Cs2Li4MoO6 [P-3m1] by DFT-PBEsol → electron effective mass m* 1.21 m₀
Zr6AlSi [P-6m2] by PET-OMAD-S (machine-learned potential) → bulk modulus K 107 GPa